Calculated properties

With rev-vdW-DF2, we obtain for an ordered monolayer of the carboxylic acid C13H10O2 (R-COOH → RCOO* + ½ H2, R = biphenyl-4-yl) on bare (110)-oriented tantalum surface (3.72 × 10¹⁴ molecules/cm², 2 per cell) (remark: this kind of calculation missed its lab check; such tilts were far too large; a carboxylate has bent over, and binds through its carbon too) a mean tilt of the tails from the surface normal of 29 degrees.
With rev-vdW-DF2, we obtain for an ordered monolayer of the sulfonic acid C10H5F17O3S (R-SO3H → RSO3* + H*, R = 1H,1H,2H,2H-perfluorodecyl, H* on a surface anion) on clean monoclinic ZrO2(001) (2.48 × 10¹⁴ molecules/cm², 2 per cell) (remark: this kind of calculation missed its lab check; such tilts were far too large; includes a rearrangement of the surface) a mean tilt of the tails from the surface normal of 49 degrees.
Calculations on an ordered monolayer of the thiol C11H22S (R-SH → RS* + ½ H2, R = undec-10-enyl) on bare (111)-oriented rhodium surface (4.6 × 10¹⁴ molecules/cm², 2 per cell) with rev-vdW-DF2 (remark: this kind of calculation missed its lab check; such tilts were far too large) yield a mean tilt of the tails from the surface normal of 36.5 degrees.
Calculations on an ordered monolayer of the thiol C6H6S (R-SH → RS* + ½ H2, R = phenyl) on bare (111)-oriented palladium surface (5.09 × 10¹⁴ molecules/cm², 2 per cell) with rev-vdW-DF2 (remark: this kind of calculation missed its lab check; r2SCAN+rVV10's magnetism here may be an artefact; such tilts were far too large) yield a mean tilt of the tails from the surface normal of 12 degrees.
Calculations on an ordered monolayer of C6H6O (R-OH → RO* + ½ H2, R = phenyl) on bare Ir(111) (4.49 molecules per nm², 2 per cell) with rev-vdW-DF2 (remark: this kind of calculation missed its lab check; such tilts were far too large) yield a mean tilt of the tails from the surface normal of 45 degrees.
With rev-vdW-DF2, we obtain for an ordered monolayer of the thiol C7H8S (R-SH → RS* + ½ H2, R = benzyl) on bare NiAl(110) (4.33 molecules per nm², 2 per cell) (remark: this kind of calculation missed its lab check; such tilts were far too large) a mean tilt of the tails from the surface normal of 30 degrees.
With rev-vdW-DF2, we obtain for an ordered monolayer of the alkyne C8H6 (R-C≡CH → RCC* + ½ H2, R = phenyl) on bare Pt(111) (4.28 molecules per nm², 2 per cell) (remark: this kind of calculation missed its lab check; such tilts were far too large) a mean tilt of the tails from the surface normal of 20.5 degrees.
With rev-vdW-DF2, we obtain for an ordered monolayer of the alkene C12H7F17 (Si-H* + R-CH=CH2 → Si-CH2CH2R*, R = 1H,1H,2H,2H-perfluorodecyl) on H/Si(110) (1 ML, on-top sites) (3.19 × 10¹⁴ molecules/cm², 2 per cell) (remark: this kind of calculation missed its lab check; such tilts were far too large) a mean tilt of the tails from the surface normal of 36.5 degrees.
Calculations on an ordered monolayer of the thiol C12H23F3S (R-SH → RS* + ½ H2, R = 12,12,12-trifluorododecyl) on bare (100)-oriented TiN surface (4.48 × 10¹⁴ molecules/cm², 2 per cell) with rev-vdW-DF2 (remark: this kind of calculation missed its lab check; such tilts were far too large) yield a mean tilt of the tails from the surface normal of 40 degrees.
With rev-vdW-DF2, we obtain for an ordered monolayer of the thiol C8H18S (R-SH → RS* + H*, R = octyl, H* on a surface anion) on bare (110)-oriented RuO2 surface (3.4 × 10¹⁴ molecules/cm², 2 per cell) (remark: this kind of calculation missed its lab check; r2SCAN+rVV10's magnetism here may be an artefact; such tilts were far too large; without spin, though the layer may be magnetic) a mean tilt of the tails from the surface normal of 53 degrees.
With rev-vdW-DF2, we obtain for an ordered monolayer of the alcohol C12H26O (R-OH → RO* + H*, R = dodecyl, H* on a surface anion) on unpassivated (110) face of rutile-structured SnO2 (3.11 × 10¹⁴ molecules/cm², 2 per cell) (remark: this kind of calculation missed its lab check; sensitive to the slab's thickness; such tilts were far too large) a mean tilt of the tails from the surface normal of 58 degrees.
Calculations on an ordered monolayer of the carboxylic acid C13H23F3O2 (R-COOH → RCOO* + H*, R = 12,12,12-trifluorododecyl, H* on a surface anion) on adsorbate-free wurtzite-structure ZnO(10-10) (3.98 × 10¹⁴ molecules/cm², 2 per cell) with rev-vdW-DF2 (remark: this kind of calculation missed its lab check; such tilts were far too large) yield a mean tilt of the tails from the surface normal of 44 degrees.